DFT results

According to PBE+D4, rhombohedral AlBAs2 (space group R3m) (fixed AlBP2 cell) (remark: doubtful: the gap is so narrow that the bands may be crossed or inverted) has a computed smallest direct gap of 0.946 eV.
According to CHGNet 0.3.0 (machine-learned potential), rhombohedral Zn2SeTe (space group R3m) (uniaxial [0001] strain of -1%) has a lowest optical phonon at the zone centre (negative if imaginary) of 29.90 cm⁻¹.